Computed values

| Formula | System | Method | Remark | Result |
|---|---|---|---|---|
| CH₃C(CH)O on Mo(321) | - | optB88-vdW//rev-vdW-DF2 | the same calculation in rev-vdW-DF2 missed its lab check | formation energy relative to CH₄(g), H₂O(g) and H₂(g) 0.99 eV |
| interstitial hydrogen near the interfaces of a Hf₀.₅Zr₀.₅O₂/SiO₂ bilayer dielectric on Si(001) | 2.8 Å into the amorphous SiO2 from interface 3, the second interface of SiO2 with Hf0.5Zr0.5O2, bonded to 1 O at charge +1, bonded to 1 Si at charge -1, Fermi level at the VBM of Si, against H2 molecules | HISS | one site in one model; includes a wider rearrangement of the stack; not checked against measurements | formation energy (q = -1) 1.58 eV |
| CH₂CHCHC on Ru(101̄1) | - | RPBE//rev-vdW-DF2 | the same calculation in rev-vdW-DF2 missed its lab check | formation energy with CH₄(g) and H₂(g) as reference states 3.96 eV |
| SiH adsorbed on the Co/Si termination of CoSi(100) | - | r2SCAN+rVV10//rev-vdW-DF2 | the same calculation in rev-vdW-DF2 missed its lab check; the slab's lower magnetic state isn't used | formation energy with SiH₄(g) and H₂(g) as reference states -0.50 eV |